{"compound": "Zn4Cd2S3Te3", "space_group": "P3m1", "system": "neutral missing S atom (v_S) (next to 1 Cd and 3 Zn), 48 atoms per supercell, pure elements as reference", "method": "vdW-DF3-opt2", "remark": "doubtful: it includes the strain energy of another functional's geometry", "E_f [eV]": 2.75}
{"compound": "Y8PtSe3S4", "space_group": "R-3m", "system": "neutral Se vacancy, 32-atom cell, from the pure elements", "method": "DFT-LDA", "remark": "doubtful: it includes the strain energy of another functional's geometry", "E_f [eV]": 4.55}